First-principles data

Crystal & Symmetry & Case & lab value & Functional & Remark & IP [eV] \\
\hline
(100)-oriented lithium calcium germanate surface & I-42m & 2 O termination above Li2CaGe, from the bulk band edges & - & r2SCAN & - & 8.01 \\
(11-1)-oriented Mn(H2PO4)2·2H2O surface & P21/c & H termination above half a plane of O, O, H, P, H, H2O, O, half a plane of O, H, H, O, O and O, from the bulk band edges & - & r²SCAN+U+rVV10 & - & 5.85 \\
(100)-oriented LiBeP surface & P4/nmm & LiBeP termination above LiBeP, from the bulk band edges & - & r2SCAN & - & 4.62 \\
AsSe2 & C2/m & (001) surface, ending in Se over Se and As, from the bulk band edges & - & HSE06 & - & 5.35 \\
(001)-oriented Bi2MgO4 surface & C2/m & O termination above Bi, from the bulk band edges & - & r2SCAN & - & 5.54 \\
(001)-oriented Ag3SbSe2S2 surface & C2 & half a plane of Ag termination above Se, from the bulk band edges & - & r²SCAN+rVV10 & - & 5.52 \\
Ba3InP3 & Pnma & (101) surface, ending in Ba (out of Ba2P) over BaP (out of Ba2P) and P, from the bulk band edges & - & r²SCAN+rVV10 & - & 2.47 \\
(10-11)-oriented Ba2TeSe surface & R-3m & half a plane of Se termination above Ba, from the bulk band edges & - & r²SCAN+rVV10 & - & 4.93 \\
RbHgSbSe3 & P21/c & (010) surface, ending in Rb (out of RbSe) over half a plane of Hg, Se (out of RbSe) and 2 Se, from the bulk band edges & - & HSE06 & - & 4.07 \\
CuMgVO4 & Cmcm & (111) surface, ending in half a plane of MgO2 over Cu, from the bulk band edges & - & HSE06 & - & 6.45 \\
(110)-oriented Ca6ZrSe8 surface & Fm-3m & half a plane of Se termination above half a plane of Ca, half a plane of Se and Ca2ZrSe4, from the bulk band edges & - & r²SCAN+rVV10 & - & 5.15 \\
SbAs3Se6 & P21/m & (10-1) surface, ending in Se over Sb, Se and AsSe, from the bulk band edges & - & r²SCAN+rVV10 & - & 4.99 \\
(110)-oriented CsH3P2O6 surface & P-1 & H termination above O, from the bulk band edges & - & HSE06 & - & 6.79 \\
(10-11)-oriented GaAl3O6 surface & R-3 & GaO termination above O, from the bulk band edges & - & HSE06 & - & 7.95 \\
Sn2TeSe6 & C2/m & (40-1) surface, ending in Se over Te, from the bulk band edges & - & HSE06 & - & 5.66 \\
scheelite-type CaMoO4 & I41/a & (101) surface, ending in CaO over O, from the bulk band edges & - & r2SCAN & - & 6.36 \\
Ir3Si5 & P21/c & (011) surface, ending in Si over half a plane of Si, half a plane of Ir4Si2, Ir, half a plane of Si, Si, Si and IrSi, from the bulk band edges & - & r2SCAN & - & 5.08 \\
(11-3)-oriented double perovskite Sr2NdBiO6 surface & - & O (out of 3 O) termination above 2 O (out of 3 O) and O, from the bulk band edges & - & r2SCAN & 4f levels left out & 6.00 \\
(010)-oriented CoAuF6 surface & P-1 & F termination above F and F, from the bulk band edges & - & HSE06 & - & 10.30 \\
NaAgF4 & I4/mcm & (001) surface, ending in half a plane of Ag over 2 F, from the bulk band edges & - & r2SCAN & - & 9.06 \\
(10-12)-oriented cinnabar-type mercury(II) selenide surface & - & Se termination above Hg, from the bulk band edges & HgSe (F-43m): ionisation energy 5.8 eV (photoelectric threshold) & r²SCAN+rVV10 & - & 5.70 \\
(001)-oriented double perovskite Ca2ScSbO6 surface & - & Ca2O2 termination above 2 O, from the bulk band edges & - & HSE06 & - & 5.82 \\
(0001)-oriented KCdZn2(BO3)2F surface & P-31c & KF termination above Zn, from the bulk band edges & - & HSE06 & - & 5.90 \\
(001)-oriented CuNbO3F surface & P-1 & O termination above O and Cu, from the bulk band edges & - & r2SCAN & - & 6.66 \\
LaCrO3 & Pm-3m & (110) surface, ending in half a plane of O over LaCrO, from the bulk band edges & - & r²SCAN+U & - & 5.25 \\
(001)-oriented SmTiO3Cl surface & C2/m & Cl termination above Sm, from the bulk band edges & - & HSE06 & 4f levels left out & 8.30 \\
(001)-oriented double perovskite Ca2AlTaO6 surface & - & Ca2O2 termination above 2 O, from the bulk band edges & - & r2SCAN & - & 4.87 \\
(010)-oriented TaSbO4 surface & Pnna & half a plane of Sb termination above O, from the bulk band edges & - & r2SCAN & - & 5.51 \\
(101)-oriented Ba3Fe2O5Te surface & P4/mmm & half a plane of BaTe termination above O, from the bulk band edges & - & r2SCAN & - & 3.50 \\
(010)-oriented LiB13C2 surface & Imma & half a plane of LiB termination above B, from the bulk band edges & - & HSE06 & - & 5.53 \\
CrF4 & C2/c & (110) surface, ending in F over F, F, F, F and F, from the bulk band edges & - & HSE06 & - & 10.91 \\
(20-1)-oriented silver plumbite surface & C2/c & half a plane of PbO2 termination above 2 Ag, PbO2 and 2 Ag, from the bulk band edges & - & HSE06 & - & 6.34 \\